When Sb2Se2S (space group P21/m) is calculated with GGA-PBEsol, the formation energy per atom is -0.26 eV atom⁻¹.

When CoMoP2 (space group P6_3/mmc, #194) is calculated with GGA-PBEsol, the formation energy per atom is -0.74 eV atom⁻¹.